DFT results

At the HSE level, rhombohedral Al4C3 (R-3m) (+3% biaxial strain in the (0001) plane, other dimensions held) shows a calculated Eg^dir of 2.799 eV.

At the GGA-PBE level, RbKMg2F6 (P4/mmm) (-0.8% biaxial strain in the (001) plane) shows a strain-induced change in total energy of 0.741 meV/atom and an average in-plane stress (tensile positive) of -1.080 GPa.

According to GGA-PBE, Al2YGe2 (P-3m1) has a c-axis resistivity–mean free path product of 84.84 10⁻¹⁶ Ω m².

According to GGA-PBEsol, rhombohedral GeTe (+2.4% uniaxial strain along [0001], other dimensions held) has a strain-induced change in total energy of 2.397 meV/atom and a uniaxial normal stress (compression negative) of 1.250 GPa.